DFT results

According to r2SCAN meta-GGA, ScCrIr2Sb2 [Pmn21] has a Sc 3d electron count per atom (filled states) of 1.8, a centre of gravity of the occupied Sc 3d states with respect to the Fermi energy of -2.18 eV, a Cr 3d electron count per atom (filled states) of 4.9, a centre of gravity of the occupied Cr 3d states with respect to the Fermi energy of -1.81 eV, an Ir 5d electron count per atom (filled states) of 8.2 and a centre of gravity of the occupied Ir 5d states with respect to the Fermi energy of -2.91 eV.

According to r2SCAN+rVV10, C24H34N4O6 [P-1] has a N 2p electron count per atom (filled states) of 3.7 and a VBM-referenced center of mass of the occupied N 2p partial DOS of -4.96 eV.

According to r2SCAN meta-GGA, La2CoZnN [P4/mmm] has a La 5d electron count per atom (filled states) of 2.3, a centre of gravity of the occupied La 5d states with respect to the Fermi energy of -1.98 eV, a La 4f electron count per atom (filled states) of 0.2, a centre of gravity of the occupied La 4f states with respect to the Fermi energy of -1.59 eV, a Co 3d electron count per atom (filled states) of 7.5 and a centre of gravity of the occupied Co 3d states with respect to the Fermi energy of -2.35 eV.

At the r2SCAN meta-GGA level, HfTi2Nb [P4/mmm] shows a Hf 5d electron count per atom (filled states) of 3.1, a centre of gravity of the occupied Hf 5d states with respect to the Fermi energy of -1.39 eV, a Ti 3d electron count per atom (filled states) of 2.9, a centre of gravity of the occupied Ti 3d states with respect to the Fermi energy of -1.14 eV, a Nb 4d electron count per atom (filled states) of 4.5 and a centre of gravity of the occupied Nb 4d states with respect to the Fermi energy of -1.52 eV.

According to r2SCAN meta-GGA, CaMgAmNbO6 [Pc] has an Am 6d electron count per atom (filled states) of 1.2, a VBM-referenced center of mass of the occupied Am 6d partial DOS of -4.53 eV, an Am 5f electron count per atom (filled states) of 6.2, a VBM-referenced center of mass of the occupied Am 5f partial DOS of -0.76 eV, a Nb 4d electron count per atom (filled states) of 2.5 and a VBM-referenced center of mass of the occupied Nb 4d partial DOS of -5.35 eV.

According to r2SCAN+rVV10, SeF [P1] has a Se 4p electron count per atom (filled states) of 3.3, a VBM-referenced center of mass of the occupied Se 4p partial DOS of -3.01 eV, a F 2p electron count per atom (filled states) of 5.3 and a VBM-referenced center of mass of the occupied F 2p partial DOS of -5.42 eV.

At the r2SCAN meta-GGA level, Sc5SnSi2 [I4/mcm] shows a Si 3p electron count per atom (filled states) of 3.3 and a centre of gravity of the occupied Si 3p states with respect to the Fermi energy of -2.67 eV.

According to r2SCAN meta-GGA, La2Cu4InAl3 [P-4m2] has a La 5d electron count per atom (filled states) of 2.2, a centre of gravity of the occupied La 5d states with respect to the Fermi energy of -2.07 eV, a La 4f electron count per atom (filled states) of 0.1, a centre of gravity of the occupied La 4f states with respect to the Fermi energy of -1.66 eV, a Cu 3d electron count per atom (filled states) of 9.7 and a centre of gravity of the occupied Cu 3d states with respect to the Fermi energy of -3.23 eV.